Computed values

rev-vdW-DF2 on r2SCAN+rVV10 geometries predicts that one Ar atom in amorphous SiOCN (hydrogen content 11 at.%, cell composition Si40O40N18C10H14) (remark: not checked against measurements; the glass is a bond-switching model) has a median percolation barrier for permeation through 5 glass cells, each measured from the free gas of 1.18 eV and a migration barrier from the lowest-energy site to the highest saddle point on the most favorable path through the glass, median across 5 simulation cells of 1.45 eV. r2SCAN+rVV10 predicts that one triplet O2 molecule in glassy SiO2 of low density (remark: not checked against measurements; the glass is a bond-switching model; the search can miss sites where the gas takes an electron or reacts; in some cells the top is approximate, as no saddle converged, or what the saddle joins is unconfirmed) has a median percolation barrier for permeation through 5 glass cells, each measured from the free gas of -0.16 eV, a ZPE-corrected E_a for permeation (energy maximum on the lowest-barrier route through the amorphous solid, relative to the free gaseous permeant, median of 5 cells) of -0.15 eV, a migration barrier from the lowest-energy site to the highest saddle point on the most favorable path through the glass, median across 5 simulation cells of 0.13 eV and a diffusion activation barrier E_D with zero-point vibrational energy (deepest well to the highest point on the easiest path through the amorphous matrix, median for 5 cells) of 0.12 eV. PBE0-D3(BJ) on r2SCAN+rVV10 geometries gives one He atom in amorphous AlN (remark: not checked against measurements; a learned potential made the glass; in some cells counted from a lower form of the glass) a median percolation barrier for permeation through 5 glass cells, each measured from the free gas of 2.34 eV and a migration barrier from the lowest-energy site to the highest saddle point on the most favorable path through the glass, median across 5 simulation cells of 1.82 eV. PBE0-D3(BJ) on r2SCAN+rVV10 geometries gives one triplet O2 molecule in organosilicate glass (SiCOH) with two methyl groups to three Si (modelled as Si27C18O45H54) (at one cell's bottleneck, centred 1.87 Å from the nearest atom of the undisturbed glass, closest contact O to H 2.54 Å) (remark: not checked against measurements; the glass is a bond-switching model; the search can miss sites where the gas takes an electron or reacts; what the saddle joins is unconfirmed) an overall permeation barrier along the optimal minimum-energy path (MEP) through the glass, referenced to the isolated gas species of -0.04 eV and a percolation barrier for diffusion through the glass, measured from the deepest site of 0.08 eV. PBE0-D3(BJ) on r2SCAN+rVV10 geometries predicts that one H2O molecule in amorphous SiO2 with one OH group per six Si atoms (Si36O75H6 model) (at one cell's bottleneck, in a ring of 7 Si and 7 O atoms, centred 2.25 Å from the nearest atom of the undisturbed glass, closest contact H to O 1.62 Å) (remark: not checked against measurements; the glass is a bond-switching model; a lower path may be missing) has an overall permeation barrier along the optimal minimum-energy path (MEP) through the glass, referenced to the isolated gas species of 0.42 eV and a percolation barrier for diffusion through the glass, measured from the deepest site of 1.18 eV. r2SCAN on r2SCAN+rVV10 geometries predicts that one He atom in a-SiCN:H with 21 at.% H (modeled as Si46N32C26H28) (at one cell's bottleneck, in a ring of 6 Si, 4 C and 2 N atoms, centred 1.35 Å from the nearest atom of the undisturbed glass, closest contact He to H 1.80 Å) (remark: not checked against measurements; the glass is a bond-switching model) has an overall permeation barrier along the optimal minimum-energy path (MEP) through the glass, referenced to the isolated gas species of 1.32 eV and a percolation barrier for diffusion through the glass, measured from the deepest site of 1.31 eV. rev-vdW-DF2 on r2SCAN+rVV10 geometries gives one Xe atom in a-SiCN:H with 39 at.% H (modeled as Si36N22C28H54) (at one cell's bottleneck, in a ring of 13 Si, 10 C and 3 N atoms, centred 1.63 Å from the nearest atom of the undisturbed glass, closest contact Xe to H 2.60 Å) (remark: not checked against measurements; the glass is a bond-switching model) an overall permeation barrier along the optimal minimum-energy path (MEP) through the glass, referenced to the isolated gas species of 1.55 eV and a percolation barrier for diffusion through the glass, measured from the deepest site of 1.73 eV. PBE0-D3(BJ) on r2SCAN+rVV10 geometries gives one H2O molecule in a-C:H (36 at.% H, C96H54) (at one cell's bottleneck, in a ring of 24 C atoms, centred 1.65 Å from the nearest atom of the undisturbed glass, closest contact H to C 1.77 Å) (remark: not checked against measurements; the glass is a bond-switching model; for the intact gas, which may also react with the glass) an overall permeation barrier along the optimal minimum-energy path (MEP) through the glass, referenced to the isolated gas species of 0.59 eV and a percolation barrier for diffusion through the glass, measured from the deepest site of 1.08 eV.